Calculated properties

r2SCAN gives LaYMgZn (P4mm) a formation enthalpy of -0.23 eV/atom.